Relaxed structures from a DFT study of Sc on Zr's site in HfZrO4 (P21)

They can include metastable forms and reference structures, such as a clean host or a free molecule. Learned potentials proposed many of the starting structures, and made any amorphous part.

A periodic cell (Hf16O64ScZr15, charge -1), relaxed in HSE06 with forces of up to 0.11 eV/Å left:
96
Lattice="-0.0046 0 10.5321 10.0993 0 5.2652 -0.0023 10.1551 5.266" pbc="T T T"
O 2.184 0.684 1.912
Sc 1.195 2.519 2.454
Zr 3.854 0.007 2.791
O 2.883 3.273 3.361
O 5.228 1.272 3.845
O 0.178 6.365 3.842
O 0.176 1.277 3.872
O 0.141 3.845 4.086
O 2.866 0.724 4.563
O 7.902 0.74 4.556
O 2.854 5.817 4.563
Hf 3.853 2.544 5.072
Hf 1.162 0.023 5.423
Hf 6.225 0.003 5.436
Hf 1.167 5.072 5.422
O 2.181 3.273 5.98
O 7.232 3.271 5.972
O 2.183 8.336 5.965
O 4.856 1.272 6.47
O 9.898 1.259 6.474
O 4.861 6.351 6.467
O 4.864 3.814 6.683
O 2.163 0.724 7.189
O 7.22 0.721 7.19
O 2.166 5.794 7.193
O 7.222 5.796 7.19
Zr 1.178 2.549 7.74
Zr 6.225 2.54 7.731
Zr 1.181 7.618 7.731
Zr 6.233 7.618 7.734
Zr 3.86 0.011 8.06
Zr 8.934 0.03 8.066
Zr 3.857 5.082 8.065
Zr 8.935 5.066 8.055
O 2.877 3.258 8.603
O 7.906 3.259 8.608
O 2.876 8.326 8.602
O 7.922 8.347 8.604
O 0.175 1.282 9.128
O 5.224 1.269 9.111
O 5.221 6.349 9.106
O 0.166 6.354 9.111
O 0.19 3.816 9.322
O 5.225 3.812 9.332
O 0.185 8.891 9.322
O 5.233 8.884 9.331
O 2.851 0.744 9.817
O 7.9 0.737 9.821
O 2.849 5.817 9.822
O 7.899 5.828 9.82
Hf 8.933 2.543 10.35
Hf 3.856 2.543 10.377
Hf 3.863 7.612 10.364
Hf 8.918 7.618 10.356
Hf 1.174 0.009 10.723
Hf 6.224 0.001 10.698
Hf 1.175 5.061 10.726
Hf 6.229 5.075 10.698
O 2.211 3.308 11.24
O 7.248 3.281 11.245
O 2.185 8.367 11.234
O 7.236 8.352 11.237
O 4.864 1.274 11.733
O 4.866 6.348 11.725
O 9.908 6.348 11.729
O 9.901 1.283 11.753
O 4.884 3.811 11.956
O 9.921 3.815 11.961
O 4.867 8.887 11.952
O 9.917 8.883 11.95
O 7.218 0.719 12.454
O 2.175 5.83 12.455
O 7.223 5.802 12.457
Zr 6.239 2.544 13.004
Zr 1.173 7.637 12.992
Zr 6.23 7.619 13
Zr 8.912 0.018 13.339
Zr 3.835 5.05 13.334
Zr 8.914 5.081 13.33
O 7.928 3.263 13.882
O 2.867 8.348 13.873
O 7.92 8.341 13.872
O 5.213 6.345 14.374
O 5.247 3.809 14.595
O 0.176 8.901 14.59
O 5.229 8.888 14.592
O 7.899 5.818 15.089
Hf 3.862 7.613 15.622
Hf 8.917 7.621 15.621
Hf 8.935 2.548 15.655
Hf 6.223 5.074 15.972
O 7.233 8.35 16.502
O 9.909 6.366 17.003
O 9.894 3.823 17.191
O 4.865 8.886 17.213
O 9.91 8.904 17.206

A periodic cell (Hf16O64ScZr15, net moment 1 μB), relaxed in HSE06:
96
Lattice="-0.0046 0 10.5321 10.0993 0 5.2652 -0.0023 10.1551 5.266" pbc="T T T"
O 2.176 0.697 1.916
Sc 1.053 2.483 2.393
Zr 3.845 0.003 2.793
O 2.795 3.282 3.373
O 5.22 1.287 3.846
O 0.161 1.269 3.864
O 0.187 6.368 3.851
O 0.165 3.838 4.056
O 7.903 0.738 4.548
O 2.866 5.8 4.537
O 2.88 0.726 4.566
Hf 3.931 2.502 5.154
Hf 1.173 0.021 5.418
Hf 1.163 5.091 5.416
O 2.209 3.28 5.879
O 7.209 3.25 5.963
O 2.185 8.335 5.967
O 4.878 1.255 6.484
O 9.88 1.256 6.459
O 4.86 6.339 6.471
O 4.873 3.796 6.711
O 2.179 0.741 7.179
O 7.222 0.71 7.196
O 2.17 5.787 7.181
O 7.224 5.793 7.189
Zr 1.167 2.541 7.734
Zr 1.178 7.613 7.736
Zr 6.234 7.617 7.734
Zr 6.241 2.53 7.758
Zr 8.926 0.009 8.072
Zr 3.859 5.085 8.075
Zr 8.937 5.08 8.057
O 2.861 3.258 8.594
O 7.916 3.27 8.609
O 2.877 8.324 8.604
O 7.925 8.342 8.607
O 0.174 1.287 9.11
O 5.213 1.27 9.115
O 5.228 6.35 9.117
O 0.171 6.35 9.117
O 0.192 3.813 9.314
O 0.191 8.886 9.326
O 5.238 8.889 9.328
O 5.216 3.81 9.357
O 2.844 0.738 9.817
O 7.89 0.751 9.82
O 2.851 5.816 9.823
O 7.904 5.825 9.822
Hf 8.936 2.545 10.349
Hf 3.846 2.535 10.375
Hf 3.866 7.622 10.358
Hf 8.931 7.623 10.355
Hf 1.174 0.001 10.719
Hf 6.222 0.003 10.703
Hf 1.175 5.059 10.724
Hf 6.239 5.077 10.699
Hf 6.241 10.141 10.701
O 7.239 3.285 11.244
O 2.194 8.374 11.24
O 7.248 8.354 11.24
O 2.202 3.293 11.282
O 4.858 1.277 11.733
O 9.907 1.284 11.742
O 4.868 6.357 11.738
O 9.904 6.352 11.736
O 9.938 3.817 11.944
O 9.921 8.882 11.95
O 4.843 3.809 11.995
O 4.874 8.886 11.953
O 2.188 5.834 12.449
O 7.217 0.729 12.456
O 7.219 5.805 12.46
Zr 6.232 2.546 13.001
Zr 1.179 7.641 12.99
Zr 6.248 7.639 13.001
Zr 8.913 0.011 13.327
Zr 8.918 5.087 13.332
Zr 3.898 5.168 13.311
Zr 3.857 10.152 13.336
O 7.915 3.275 13.877
O 2.88 8.333 13.878
O 7.929 8.34 13.883
O 5.239 6.371 14.384
O 5.188 3.822 14.601
O 0.183 8.904 14.586
O 5.232 8.894 14.598
O 7.904 5.81 15.096
Hf 8.917 2.552 15.629
Hf 3.875 7.62 15.64
Hf 8.924 7.616 15.632
Hf 6.227 5.066 15.978
O 7.239 8.355 16.509
O 9.922 6.363 17.012
O 9.855 3.825 17.165
O 4.862 8.883 17.214
O 9.916 8.903 17.205

A periodic cell (Hf16O64ScZr15, charge +1), relaxed in DD-RSH-CAM with forces of up to 0.11 eV/Å left:
96
Lattice="-0.0046 0 10.5321 10.0993 0 5.2652 -0.0023 10.1551 5.266" pbc="T T T"
O 2.155 0.668 1.906
Sc 0.936 2.373 2.479
Zr 3.833 0 2.8
O 0.178 6.348 3.825
O 0.095 1.21 3.879
O 5.217 1.27 3.868
O 0.17 3.797 4.095
O 7.897 0.755 4.543
O 2.795 0.88 4.491
Hf 3.947 2.442 5.257
Hf 1.167 0.012 5.426
Hf 1.183 5.072 5.421
O 2.249 3.311 5.918
O 7.208 3.251 5.967
O 2.198 8.329 5.981
O 4.912 1.223 6.503
O 9.88 1.243 6.451
O 4.874 6.312 6.451
O 4.888 3.768 6.753
O 7.239 0.714 7.192
O 2.242 0.807 7.152
O 2.209 5.821 7.163
O 7.233 5.787 7.168
Zr 1.186 7.608 7.738
Zr 1.188 2.535 7.752
Zr 6.287 2.518 7.76
Zr 6.233 7.589 7.755
Zr 3.855 5.075 8.084
Zr 8.936 5.058 8.061
O 7.946 3.261 8.608
O 2.837 8.381 8.644
O 7.889 8.366 8.638
O 2.828 3.306 8.738
O 0.164 1.283 9.097
O 5.213 1.26 9.12
O 0.161 6.336 9.122
O 5.202 6.333 9.106
O 5.272 3.792 9.333
O 0.194 3.801 9.361
O 0.166 8.861 9.358
O 5.2 8.876 9.367
O 7.855 0.749 9.824
O 2.834 0.785 9.819
O 2.815 5.849 9.799
O 7.909 5.83 9.794
Hf 3.986 2.493 10.328
Hf 8.927 2.518 10.383
Hf 3.84 7.615 10.37
Hf 8.934 7.597 10.364
Hf 1.111 5.149 10.703
Hf 6.268 5.066 10.699
Hf 6.261 10.109 10.697
O 7.286 3.299 11.265
O 7.275 8.363 11.269
O 2.227 8.456 11.27
O 2.377 3.367 11.523
O 9.941 1.276 11.745
O 9.927 6.337 11.731
O 4.889 6.356 11.725
O 4.874 1.262 11.752
O 4.956 3.832 11.945
O 9.965 3.803 11.993
O 4.893 8.871 11.992
O 9.934 8.864 11.976
O 7.252 5.832 12.44
O 2.218 5.955 12.357
O 7.238 0.759 12.457
O 2.669 3.417 12.937
Zr 6.229 2.525 13.014
Zr 1.177 7.648 13.006
Zr 6.247 7.623 13.011
Zr 3.903 5.196 13.223
Zr 8.908 5.073 13.327
Zr 8.889 10.11 13.343
Zr 3.851 10.121 13.35
O 7.86 3.319 13.916
O 7.896 8.349 13.916
O 2.848 8.373 13.91
O 5.244 6.349 14.364
O 4.98 3.799 14.601
O 0.159 8.89 14.61
O 5.206 8.88 14.636
O 2.834 5.795 14.996
O 7.885 5.82 15.088
Hf 8.915 2.54 15.632
Hf 3.862 7.579 15.643
Hf 8.896 7.612 15.644
Hf 6.212 5.041 15.964
Hf 1.187 10.131 15.99
Hf 6.232 10.117 15.999
O 7.247 8.365 16.547
O 9.914 6.375 17.004
O 9.911 3.822 17.174
O 9.928 8.903 17.235
O 4.868 8.861 17.259
Zr 8.905 10.153 18.608

A periodic cell (Hf16O64ScZr15, charge -1), relaxed in DD-RSH-CAM with forces of up to 0.13 eV/Å left:
96
Lattice="-0.0046 0 10.5321 10.0993 0 5.2652 -0.0023 10.1551 5.266" pbc="T T T"
O 2.21 0.707 1.893
Sc 1.199 2.502 2.452
O 2.859 3.297 3.38
O 5.21 1.264 3.821
O 0.16 6.356 3.818
O 0.158 1.27 3.851
O 0.119 3.841 4.11
O 2.848 0.743 4.547
O 7.883 0.761 4.539
O 2.834 5.838 4.546
Hf 3.847 2.53 5.073
Hf 1.166 0.009 5.421
Hf 1.173 5.058 5.422
O 2.201 3.294 5.999
O 7.25 3.291 5.989
O 2.202 8.355 5.982
O 4.876 1.264 6.448
O 4.88 6.344 6.445
O 9.916 1.248 6.453
O 4.883 3.807 6.708
O 2.187 0.749 7.172
O 7.243 0.745 7.173
O 2.19 5.819 7.177
O 7.245 5.821 7.173
Zr 1.181 2.535 7.743
Zr 6.229 2.525 7.733
Zr 1.185 7.604 7.732
Zr 6.237 7.603 7.736
Zr 8.932 0.017 8.064
Zr 3.854 5.068 8.064
Zr 8.93 5.051 8.051
Zr 3.847 10.148 8.053
O 2.853 3.283 8.62
O 7.882 3.285 8.625
O 2.852 8.35 8.619
O 7.898 8.37 8.621
O 0.157 1.274 9.104
O 5.207 1.261 9.087
O 0.146 6.347 9.085
O 5.203 6.341 9.083
O 0.171 3.808 9.344
O 0.166 8.883 9.343
O 5.206 3.804 9.354
O 5.214 8.877 9.353
O 2.832 0.764 9.798
O 7.879 0.756 9.804
O 2.829 5.836 9.805
O 7.879 5.848 9.803
Hf 3.853 2.528 10.378
Hf 8.927 2.527 10.351
Hf 3.857 7.598 10.365
Hf 8.914 7.604 10.357
Hf 1.179 5.046 10.726
Hf 6.233 5.06 10.698
Hf 6.228 10.144 10.701
O 2.234 3.329 11.256
O 7.268 3.301 11.264
O 2.204 8.388 11.251
O 7.256 8.372 11.253
O 4.885 1.267 11.711
O 9.92 1.275 11.733
O 4.886 6.342 11.703
O 9.927 6.341 11.708
O 4.902 3.803 11.981
O 9.94 3.807 11.984
O 4.885 8.88 11.975
O 9.935 8.875 11.974
O 7.242 0.743 12.439
O 7.246 5.826 12.44
O 2.199 5.853 12.439
Zr 6.242 2.529 13.006
Zr 1.177 7.621 12.994
Zr 6.233 7.606 13.003
Zr 8.909 0.003 13.337
Zr 3.83 5.035 13.333
Zr 8.91 5.066 13.328
Zr 3.854 10.152 13.323
O 7.904 3.287 13.899
O 2.844 8.372 13.888
O 7.896 8.366 13.888
O 5.195 6.338 14.349
O 5.228 3.802 14.616
O 0.157 8.893 14.612
O 5.21 8.88 14.613
O 7.879 5.838 15.071
Hf 3.857 7.599 15.623
Hf 8.911 7.607 15.622
Hf 8.931 2.534 15.659
Hf 6.227 5.06 15.97
Hf 6.227 10.141 15.963
Hf 1.179 10.15 15.988
O 7.252 8.37 16.519
O 9.928 6.359 16.981
O 9.91 3.816 17.214
O 4.883 8.878 17.237
O 9.928 8.896 17.231

A periodic cell (Hf16O64ScZr15, net moment 1 μB), relaxed in DD-RSH-CAM:
96
Lattice="-0.0046 0 10.5321 10.0993 0 5.2652 -0.0023 10.1551 5.266" pbc="T T T"
O 2.198 0.717 1.896
Sc 1.051 2.46 2.38
O 2.783 3.293 3.368
O 0.141 1.26 3.84
O 5.199 1.284 3.827
O 0.172 6.359 3.831
O 0.154 3.832 4.074
O 7.883 0.759 4.531
O 2.851 5.81 4.516
O 2.86 0.747 4.552
Hf 3.921 2.487 5.167
Hf 1.177 0.01 5.416
Hf 1.17 5.078 5.419
O 2.223 3.299 5.897
O 7.227 3.268 5.981
O 2.203 8.351 5.984
O 9.896 1.244 6.436
O 4.898 1.245 6.467
O 4.879 6.331 6.451
O 4.892 3.784 6.737
O 7.245 0.733 7.18
O 2.204 0.764 7.163
O 2.192 5.813 7.167
O 7.247 5.816 7.174
Zr 1.173 2.529 7.735
Zr 1.182 7.601 7.741
Zr 6.239 7.604 7.737
Zr 6.248 2.515 7.764
Zr 3.855 5.07 8.073
Zr 8.936 5.066 8.054
Zr 3.838 10.148 8.058
O 2.841 3.282 8.609
O 7.896 3.294 8.626
O 2.854 8.35 8.621
O 7.902 8.366 8.624
O 0.155 1.28 9.086
O 5.196 1.262 9.093
O 0.151 6.344 9.094
O 5.21 6.343 9.095
O 0.171 3.807 9.331
O 0.172 8.878 9.348
O 5.22 8.882 9.35
O 5.198 3.804 9.379
O 2.825 0.756 9.799
O 7.87 0.772 9.803
O 2.832 5.835 9.806
O 7.886 5.844 9.805
Hf 8.932 2.532 10.35
Hf 3.838 2.522 10.378
Hf 3.858 7.61 10.359
Hf 8.927 7.609 10.357
Hf 1.181 5.042 10.721
Hf 6.246 5.063 10.697
Hf 6.248 10.127 10.699
O 2.218 3.31 11.29
O 7.258 3.304 11.261
O 2.213 8.395 11.258
O 7.269 8.374 11.258
O 4.877 1.271 11.713
O 9.926 1.276 11.721
O 4.886 6.349 11.72
O 9.922 6.345 11.718
O 4.862 3.804 12.018
O 9.953 3.812 11.966
O 4.893 8.878 11.976
O 9.938 8.874 11.973
O 7.238 0.753 12.441
O 7.24 5.83 12.444
O 2.214 5.855 12.433
Zr 6.234 2.532 13.005
Zr 1.183 7.626 12.993
Zr 6.257 7.63 13.004
Zr 8.911 5.074 13.329
Zr 3.905 5.166 13.302
Zr 3.854 10.138 13.335
Zr 8.919 10.15 13.337
O 7.889 3.3 13.895
O 2.858 8.354 13.894
O 7.907 8.365 13.902
O 5.224 6.369 14.359
O 5.162 3.818 14.626
O 0.164 8.895 14.605
O 5.213 8.886 14.62
O 7.884 5.83 15.08
Hf 8.91 2.54 15.628
Hf 3.868 7.604 15.643
Hf 8.918 7.602 15.636
Hf 6.232 5.051 15.978
Hf 1.179 10.139 15.982
Hf 6.225 10.146 15.969
O 7.258 8.376 16.527
O 9.942 6.354 16.992
O 9.868 3.815 17.181
O 4.878 8.875 17.238
O 9.934 8.895 17.23
Zr 8.906 10.154 18.591
